First-principles data

PET-OMat-S (machine-learned potential) run on CoFe3Ni4 [P4/mmm] finished: Hill-averaged shear modulus G_H = 86.24 GPa, isotropic Young's modulus in the Voigt–Reuss–Hill (VRH) scheme = 222.2 GPa, C11 = 338.3 GPa, C12 = 34.92 GPa, C13 = 138.7 GPa, C33 = 279.3 GPa
SevenNet-0 (machine-learned potential) run on Sc-Mn-Ag compound Sc2MnAg [P4/mmm] finished: Hill-averaged shear modulus G_H = 21.55 GPa, isotropic Young's modulus in the Voigt–Reuss–Hill (VRH) scheme = 57.05 GPa, C11 = 83.32 GPa, C12 = 28.16 GPa, C13 = 45.24 GPa, C33 = 84.68 GPa
PET-MAD-S 1.6+D3(BJ) (machine-learned potential) run on InAl5P6 (indium aluminum phosphide) [C222] finished: Hill-averaged shear modulus G_H = 43.76 GPa, isotropic Young's modulus in the Voigt–Reuss–Hill (VRH) scheme = 110.9 GPa, isotropic Poisson ratio (VRH) = 0.267, Vickers hardness predicted by an empirical model = 6.608 GPa, longitudinal wave speed c_L in a polycrystal = 6.924 km s⁻¹, polycrystalline transverse sound velocity = 3.906 km s⁻¹
Stillinger-Weber (force field) run on Hg7S2Se2Te3 [R3m] finished: Hill-averaged shear modulus G_H = 16.34 GPa, isotropic Young's modulus in the Voigt–Reuss–Hill (VRH) scheme = 44.16 GPa, C11 = 70.84 GPa, C12 = 38.19 GPa, C13 = 36.80 GPa, C33 = 79.43 GPa
GGA-PBEsol run on Cd2SnGeP2Bi2 [C2] finished: Hill-averaged shear modulus G_H = 16.71 GPa, isotropic Young's modulus in the Voigt–Reuss–Hill (VRH) scheme = 44.89 GPa, isotropic Poisson ratio (VRH) = 0.343, longitudinal wave speed c_L in a polycrystal = 3.296 km s⁻¹, polycrystalline transverse sound velocity = 1.610 km s⁻¹, θ_D from elastic constants = 175.6 K
MACE-MPA-0 (machine-learned potential) run on BaErP2O8 [P-3m1] finished: Hill-averaged shear modulus G_H = 23.29 GPa, isotropic Young's modulus in the Voigt–Reuss–Hill (VRH) scheme = 62.13 GPa, C11 = 100.8 GPa, C12 = 51.00 GPa, C13 = 38.64 GPa, C33 = 103.7 GPa
EAM (force field) run on Pt-Ag compound Pt4Ag3 [R3] finished: Hill-averaged shear modulus G_H = 59.82 GPa, isotropic Young's modulus in the Voigt–Reuss–Hill (VRH) scheme = 164.7 GPa, C11 = 319.5 GPa, C12 = 186.5 GPa, C13 = 168.7 GPa, C33 = 317.2 GPa
GFN1-xTB (tight binding) run on ordered Si0.5Sn0.5 [P3m1] finished: Hill-averaged shear modulus G_H = 23.83 GPa, isotropic Young's modulus in the Voigt–Reuss–Hill (VRH) scheme = 63.03 GPa, C11 = 96.57 GPa, C12 = 49.11 GPa, C13 = 36.79 GPa, C33 = 94.96 GPa
PET-MAD-S 1.6 (machine-learned potential) run on Mg-Ag compound Mg5Ag3 [Cmmm] finished: Hill-averaged shear modulus G_H = 25.80 GPa, isotropic Young's modulus in the Voigt–Reuss–Hill (VRH) scheme = 67.23 GPa, isotropic Poisson ratio (VRH) = 0.303, longitudinal wave speed c_L in a polycrystal = 4.316 km s⁻¹, polycrystalline transverse sound velocity = 2.294 km s⁻¹, θ_D from elastic constants = 286.8 K
rev-vdW-DF2 run on Zr2PtS6 (zirconium platinum sulfide) [P-3m1] finished: Hill-averaged shear modulus G_H = 29.60 GPa, isotropic Young's modulus in the Voigt–Reuss–Hill (VRH) scheme = 71.87 GPa, C11 = 151.3 GPa, C12 = 34.52 GPa, C13 = 12.85 GPa
PET-OMAD-S (machine-learned potential) run on MgCdBeZnS4 [I-4] finished: Hill-averaged shear modulus G_H = 27.55 GPa, isotropic Young's modulus in the Voigt–Reuss–Hill (VRH) scheme = 73.03 GPa, C11 = 90.18 GPa, C12 = 57.07 GPa, C13 = 58.06 GPa, C33 = 102.1 GPa
SOGGA run on CdZrO3 (cadmium zirconium oxide) [Pnma] finished: Hill-averaged shear modulus G_H = 72.55 GPa, isotropic Young's modulus in the Voigt–Reuss–Hill (VRH) scheme = 192.0 GPa, isotropic Poisson ratio (VRH) = 0.323, longitudinal wave speed c_L in a polycrystal = 6.439 km s⁻¹, polycrystalline transverse sound velocity = 3.290 km s⁻¹
MACE-MPA-0 (machine-learned potential) run on Sc-Co-Cu compound Sc4Co2Cu [R-3m] finished: Hill-averaged shear modulus G_H = 26.27 GPa, isotropic Young's modulus in the Voigt–Reuss–Hill (VRH) scheme = 71.21 GPa, C11 = 119.1 GPa, C12 = 69.03 GPa, C13 = 68.52 GPa, C33 = 94.28 GPa
PET-OMat-S (machine-learned potential) run on La-Fe-Ga compound LaFeGa5 [P4/mmm] (remark: not the ground state) finished: Hill-averaged shear modulus G_H = 49.86 GPa, isotropic Young's modulus in the Voigt–Reuss–Hill (VRH) scheme = 121.9 GPa, C11 = 142.5 GPa, C12 = 23.87 GPa, C13 = 48.96 GPa, C33 = 130.1 GPa
GFN1-xTB (tight binding) run on Ga4P3Bi [I-42m] finished: Hill-averaged shear modulus G_H = 28.19 GPa, isotropic Young's modulus in the Voigt–Reuss–Hill (VRH) scheme = 72.63 GPa, C11 = 84.05 GPa, C12 = 44.11 GPa, C13 = 43.35 GPa, C33 = 84.54 GPa
PET-OMat-S (machine-learned potential) run on Cr2TaNbC4 [R3m], R3m order with 30% unlike pairs finished: Hill-averaged shear modulus G_H = 149.3 GPa, isotropic Young's modulus in the Voigt–Reuss–Hill (VRH) scheme = 370.6 GPa, Γ-point frequency of the computational cell's topmost phonon branch = 653.9 cm^-1, energy relative to the R-3m ordering with 40% unlike pairs = -2.011 meV atom⁻¹, isotropic Poisson ratio (VRH) = 0.241, longitudinal wave speed c_L in a polycrystal = 7.056 km s⁻¹
PET-OMat-S (machine-learned potential) run on BeGa2SiN4 [I-42m] finished: Hill-averaged shear modulus G_H = 132.0 GPa, isotropic Young's modulus in the Voigt–Reuss–Hill (VRH) scheme = 321.2 GPa, C11 = 300.9 GPa, C12 = 125.3 GPa, C13 = 133.3 GPa, C33 = 317.5 GPa
rev-vdW-DF2 run on CeOI2 [R3m] finished: Hill-averaged shear modulus G_H = 17.38 GPa, isotropic Young's modulus in the Voigt–Reuss–Hill (VRH) scheme = 45.35 GPa, C11 = 117.3 GPa, C12 = 61.91 GPa, C13 = 10.35 GPa
EAM (force field) run on Fe5PdPt6 [Immm] finished: Hill-averaged shear modulus G_H = 62.24 GPa, isotropic Young's modulus in the Voigt–Reuss–Hill (VRH) scheme = 171.2 GPa, isotropic Poisson ratio (VRH) = 0.375, longitudinal wave speed c_L in a polycrystal = 4.365 km s⁻¹, polycrystalline transverse sound velocity = 1.951 km s⁻¹, θ_D from elastic constants = 277.5 K
PET-OMat-S (machine-learned potential) run on CuGaSiSe4 [Ama2] finished: Hill-averaged shear modulus G_H = 20.50 GPa, isotropic Young's modulus in the Voigt–Reuss–Hill (VRH) scheme = 51.48 GPa, Γ-point frequency of the computational cell's topmost phonon branch = 443.6 cm^-1, relative energy vs. I-4 ordering = 44.10 meV atom⁻¹, isotropic Poisson ratio (VRH) = 0.255, longitudinal wave speed c_L in a polycrystal = 3.648 km s⁻¹
PET-MAD-S 1.6 (machine-learned potential) run on In3AlSb2As2 [P3m1] finished: Hill-averaged shear modulus G_H = 24.43 GPa, isotropic Young's modulus in the Voigt–Reuss–Hill (VRH) scheme = 63.22 GPa, C11 = 85.32 GPa, C12 = 36.95 GPa, C13 = 28.23 GPa, C33 = 103.3 GPa
MACE-MPA-0 (machine-learned potential) run on Hf-Ru-Zn compound Hf4Ru5Zn [P4/mmm] finished: Hill-averaged shear modulus G_H = 94.24 GPa, isotropic Young's modulus in the Voigt–Reuss–Hill (VRH) scheme = 243.8 GPa, C11 = 341.3 GPa, C12 = 130.8 GPa, C13 = 112.7 GPa, C33 = 379.0 GPa
PET-OMat-S (machine-learned potential) run on Ir-Mn-Ag compound IrMn3Ag2 [Pm] (remark: doubtful) finished: Hill-averaged shear modulus G_H = 36.28 GPa, isotropic Young's modulus in the Voigt–Reuss–Hill (VRH) scheme = 97.80 GPa, isotropic Poisson ratio (VRH) = 0.348, longitudinal wave speed c_L in a polycrystal = 3.936 km s⁻¹, polycrystalline transverse sound velocity = 1.900 km s⁻¹, θ_D from elastic constants = 253.5 K
PET-OMat-S (machine-learned potential) run on Ir2PtNiSi4 (iridium platinum nickel silicide) [Amm2] finished: Hill-averaged shear modulus G_H = 72.14 GPa, isotropic Young's modulus in the Voigt–Reuss–Hill (VRH) scheme = 193.3 GPa, isotropic Poisson ratio (VRH) = 0.340, longitudinal wave speed c_L in a polycrystal = 5.082 km s⁻¹, polycrystalline transverse sound velocity = 2.504 km s⁻¹, θ_D from elastic constants = 351.2 K
EAM (force field) run on Co-Pt-Ni compound CoPt6Ni5 [Cmmm] finished: Hill-averaged shear modulus G_H = 58.04 GPa, isotropic Young's modulus in the Voigt–Reuss–Hill (VRH) scheme = 159.9 GPa, isotropic Poisson ratio (VRH) = 0.377, longitudinal wave speed c_L in a polycrystal = 4.206 km s⁻¹, polycrystalline transverse sound velocity = 1.867 km s⁻¹, θ_D from elastic constants = 269.2 K
PET-OMat-S (machine-learned potential) run on Zr4C (zirconium carbide) [Pm-3m] finished: Hill-averaged shear modulus G_H = 49.08 GPa, isotropic Young's modulus in the Voigt–Reuss–Hill (VRH) scheme = 129.3 GPa, C11 = 183.8 GPa, C12 = 85.45 GPa, C44 = 49.02 GPa, isotropic Poisson ratio (VRH) = 0.318
PET-OMat-S (machine-learned potential) run on WO2 [Fm-3m] finished: Hill-averaged shear modulus G_H = 136.0 GPa, isotropic Young's modulus in the Voigt–Reuss–Hill (VRH) scheme = 346.2 GPa, C11 = 482.1 GPa, C12 = 139.9 GPa, C44 = 116.6 GPa, isotropic Poisson ratio (VRH) = 0.273
PET-OMat-S (machine-learned potential) run on VCu2 [Immm] finished: Hill-averaged shear modulus G_H = 55.26 GPa, isotropic Young's modulus in the Voigt–Reuss–Hill (VRH) scheme = 148.7 GPa, Γ-point frequency of the computational cell's topmost phonon branch = 282.7 cm^-1, isotropic Poisson ratio (VRH) = 0.346, longitudinal wave speed c_L in a polycrystal = 5.394 km s⁻¹, polycrystalline transverse sound velocity = 2.620 km s⁻¹
MACE-MPA-0 (machine-learned potential) run on Mo-Cu compound MoCu2 [I4/mmm] finished: Hill-averaged shear modulus G_H = 42.85 GPa, isotropic Young's modulus in the Voigt–Reuss–Hill (VRH) scheme = 118.5 GPa, C11 = 250.8 GPa, C12 = 129.9 GPa, C13 = 148.5 GPa, C33 = 183.2 GPa
PET-OMat-S (machine-learned potential) run on PdGe4 (palladium germanide) [P3_121] finished: Hill-averaged shear modulus G_H = 20.43 GPa, isotropic Young's modulus in the Voigt–Reuss–Hill (VRH) scheme = 56.34 GPa, C11 = 103.5 GPa, C12 = 74.73 GPa, C13 = 56.73 GPa, C33 = 114.4 GPa
CHGNet 0.3.0 (machine-learned potential) run on Gd2C (gadolinium carbide) [R-3m] finished: Hill-averaged shear modulus G_H = 9.38 GPa, isotropic Young's modulus in the Voigt–Reuss–Hill (VRH) scheme = 25.66 GPa, C11 = 77.48 GPa, C12 = 34.23 GPa, C13 = 16.29 GPa, C33 = 34.86 GPa
MACE-MPA-0 (machine-learned potential) run on TaOsAgO6 (tantalum osmium silver oxide) [P312] finished: Hill-averaged shear modulus G_H = 24.74 GPa, isotropic Young's modulus in the Voigt–Reuss–Hill (VRH) scheme = 65.31 GPa, C11 = 151.0 GPa, C12 = 72.03 GPa, C13 = 32.08 GPa, C33 = 56.49 GPa